Al4ZrGeS10 (#38), -1% biaxial strain in the (100) plane | MN12-SX | computed E_gap: 1.2 eV
MnPtCo3Ni3 (#38), +0.5% biaxial strain in the (010) plane | PBEsol+DMFT | largest long-lived d-shell local moment in the paramagnetic state: 3.329 μ_B | largest instantaneous d-shell moment m_inst: 3.541 μ_B
In4SeS3 (Cm) | r²SCAN0 | computed E_gap: 2.3 eV
C2H10N2Se5 (#18) | vdW-DF2 | conduction-band effective mass: 1.42 m0